| formula | symmetry | system | theory | result |
|---|---|---|---|---|
| cubic CdS | F4̄3m | biaxially strained by +3% in the (001) plane | PET-OMAD-S (machine-learned potential) | E_strain 5.999 meV per atom; average in-plane stress (tensile positive) 1.331 GPa |
| GaN | - | ε_[0001] = -1%, uniaxial | Stillinger-Weber (force field) | E_strain 1.102 meV per atom; longitudinal stress in uniaxial tension (+) or compression (−) -3.057 GPa |
| tetragonal PbTiO₃ | P4mm | biaxially strained by -2.4% in the (001) plane | PET-MAD-S 1.6 (machine-learned potential) | E_strain 5.492 meV per atom; average in-plane stress (tensile positive) -3.096 GPa |
| w-BN | - | (101̄0)-plane biaxial strain: +2%, cell clamped out of plane | PET-OMat-S (machine-learned potential) | E_strain 14.02 meV per atom; average in-plane stress (tensile positive) 18.10 GPa |
| antifluorite Rb₂Te | - | -3% [001] uniaxial strain, lateral dimensions fixed | LDA | E_strain 3.802 meV per atom; longitudinal stress in uniaxial tension (+) or compression (−) -0.727 GPa |
| AlAs | - | ε_[001] = +1.6%, uniaxial | PET-OMAD-S (machine-learned potential) | E_strain 1.246 meV per atom; longitudinal stress in uniaxial tension (+) or compression (−) 1.098 GPa |
| AlBN₂ | P4̄m2 | sheared by +3% between the [001] and [100] axes | r²SCAN | E_strain 4.995 meV per atom; σ_shear 6.640 GPa |
| α-B | R3̄m | (0001)-plane biaxial strain: -3%, cell clamped out of plane | PET-OMat-S (machine-learned potential) | E_strain 23.62 meV per atom; average in-plane stress (tensile positive) -18.67 GPa |
| rock salt PbTe | Fm3̄m | biaxially strained by +1% in the (001) plane | PET-OMat-S (machine-learned potential) | E_strain 2.145 meV per atom; average in-plane stress (tensile positive) 0.945 GPa |
| SrHgO₂ | R3̄m | biaxially strained by +1.5% in the (0001) plane | LDA | E_strain 2.765 meV per atom; average in-plane stress (tensile positive) 1.539 GPa |
| CaC2-type SrC₂ | - | ε_[110] = -2%, uniaxial | r²SCAN | E_strain 2.593 meV per atom; longitudinal stress in uniaxial tension (+) or compression (−) -2.181 GPa |
| YGaN2 | P3m1 | -0.75% biaxial strain in the (11-20) plane | LDA | E_strain 1.015 meV per atom; average in-plane stress (tensile positive) -1.432 GPa |
| half-Heusler LiZnAs | F4̄3m | (001)-plane biaxial strain: -3%, cell clamped out of plane | TPSS | E_strain 20.64 meV per atom; average in-plane stress (tensile positive) -4.860 GPa |
| ScGaN₂ | R3̄m | biaxially strained by +1% in the (0001) plane | PET-OMAD-S (machine-learned potential) | E_strain 3.178 meV per atom; average in-plane stress (tensile positive) 4.840 GPa |
| hexagonal close-packed Re | - | (101̄0)-plane biaxial strain: +3%, cell clamped out of plane | PET-MAD-S 1.6 (machine-learned potential) | E_strain 49.86 meV per atom; average in-plane stress (tensile positive) 18.28 GPa |
| MgZnO₂ | P3m1 | +4.5% [0001] uniaxial strain, lateral dimensions fixed | PET-OMAD-S (machine-learned potential) | E_strain 13.18 meV per atom; longitudinal stress in uniaxial tension (+) or compression (−) 7.863 GPa |
| GaAs | - | +2.4% [110] uniaxial strain, lateral dimensions fixed | rSCAN | E_strain 5.682 meV per atom; longitudinal stress in uniaxial tension (+) or compression (−) 3.264 GPa |
| ferroelectric NaNO₂ | - | sheared by +0.75% between the [010] and [100] axes | r²SCAN | E_strain 0.033 meV per atom; σ_shear 0.071 GPa |
| B2NP | Amm2 | -4.5% uniaxial strain along [100] | r2SCAN+rVV10 | E_strain 34.14 meV per atom; longitudinal stress in uniaxial tension (+) or compression (−) -22.89 GPa |
| rock salt CaS | - | biaxially strained by +0.8% in the (111) plane | PET-OMat-S (machine-learned potential) | E_strain 0.998 meV per atom; average in-plane stress (tensile positive) 0.851 GPa |
| hexagonal WC | - | ε_[0001] = -1.2%, uniaxial | MACE-MPA-0 (machine-learned potential) | E_strain 3.531 meV per atom; longitudinal stress in uniaxial tension (+) or compression (−) -9.146 GPa |
| ZnO | - | biaxially strained by -1% in the (0001) plane | Tersoff (force field) | E_strain 1.645 meV per atom; average in-plane stress (tensile positive) -2.257 GPa |
| γ-VH2 | Fm-3m | -0.5% biaxial strain in the (001) plane | PET-OMat-S (machine-learned potential) | E_strain 0.251 meV per atom; average in-plane stress (tensile positive) -1.291 GPa |
| 2H-SnS2 | P-3m1 | +1.6% biaxial strain in the (0001) plane | r2SCAN+D3(BJ) | E_strain 5.829 meV per atom; average in-plane stress (tensile positive) 2.414 GPa |
| B₃N₂As | I4̄m2 | (001)-plane biaxial strain: +1.6%, cell clamped out of plane | PET-MAD-S 1.6 (machine-learned potential) | E_strain 6.322 meV per atom; average in-plane stress (tensile positive) 7.686 GPa |
| rock salt BaSe | Fm3̄m | biaxially strained by -1% in the (001) plane | r2SCAN+D4 | E_strain 2.531 meV per atom; average in-plane stress (tensile positive) -1.084 GPa |
| rhombohedral Al₄C₃ | - | (0001)-plane biaxial strain: +1%, cell clamped out of plane | PET-MAD-S 1.6 (machine-learned potential) | E_strain 2.827 meV per atom; average in-plane stress (tensile positive) 3.896 GPa |
| Mg₂ZnO₃ | I4/mmm | biaxially strained by +2.25% in the (001) plane | rigid-ion Morse (force field) | E_strain 8.788 meV per atom; average in-plane stress (tensile positive) 6.287 GPa |
| rock-salt LaSb | Fm-3m | -1% biaxial strain in the (001) plane | PET-OMat-S (machine-learned potential) | E_strain 2.945 meV per atom; average in-plane stress (tensile positive) -1.392 GPa |
| rutile SnO₂ | P4₂/mnm | ε_[001] = -1%, uniaxial | rigid-ion Morse (force field) | E_strain 1.325 meV per atom; longitudinal stress in uniaxial tension (+) or compression (−) -3.566 GPa |
| rhombohedral BaTiO3 | R3m | +1% biaxial strain in the (0001) plane | PET-OMAD-S+D3(BJ) (machine-learned potential) | E_strain 2.590 meV per atom; average in-plane stress (tensile positive) 3.257 GPa |
| Cu3Au-type PtCu₃ | - | ε_[001] = -1.2%, uniaxial | MEAM (force field) | E_strain 0.440 meV per atom; longitudinal stress in uniaxial tension (+) or compression (−) -0.904 GPa |